At the DFT-r2SCAN level, PtPd2Mg2Sc5 [P4/mbm] shows an interband ε2 at 3 eV of 7.3 and an interband ε2 at 5 eV of 10.
At the r²SCAN+rVV10 shifted to the HSE06 gap level, BeSrRbBr5 [C2/c] shows a static refractive index n(0) of 1.70, an electronic dielectric constant of 2.88, a 589 nm refractive index of 1.72, a long-wavelength birefringence of 0.019, a birefringence at a wavelength of 589 nm of 0.020 and an Abbe number (νd) of 38.
At the r²SCAN+rVV10 level, C18H18N8NiO2 [P-1] shows an elastic tensor component C44 of 8.2 GPa, an elastic tensor component C55 of 13.3 GPa, an elastic tensor component C66 of 8.5 GPa, an elastic tensor component C14 of -6.1 GPa, an elastic tensor component C15 of 7.8 GPa and an elastic tensor component C16 of -1.0 GPa.
At the DFT-r2SCAN level, BaRhF6 [R-3] shows a depth of the other spin channel's band edge below the valence band maximum of 0.34 eV and an opposite-spin conduction band edge above the CBM of 2.37 eV.
According to DFT-r2SCAN, Ru3MnY2 [P63/mmc] has a DOS at the Fermi level of 0.77 per eV per atom.
At the DFT-r2SCAN level, NbSb [Cmcm] shows an interband ε2 at 0.5 eV of 71, an interband ε2 at 0.75 eV of 38, an interband ε2 at 1 eV of 29, an interband ε2 at 1.25 eV of 28, an interband ε2 at 1.5 eV of 24 and an interband ε2 at 2 eV of 22.
At the DFT-r2SCAN level, Ti3Cu4In [P4/mmm] shows an interband ε2 at 3 eV of 9.6 and an interband ε2 at 5 eV of 9.9.
At the DFT-r2SCAN level, CuIr3Rh12 [P4/mmm] shows a perceptual lightness L* of 92, a CIE 1976 a* coordinate of -1, a colour coordinate b* of 3 and a CIELAB chroma C* of 3.